When TiMoRh$_{3}$Co$_{3}$ (P4mm) is calculated with DFT-LDA, the theoretical E$_{g}$ is 0.0 eV.
When TiSnS$_{4}$ (Imma) (uniaxial strain ε = -1% along [010]) is calculated with DFT (PBE), the theoretical E$_{g}$ is 0.0 eV.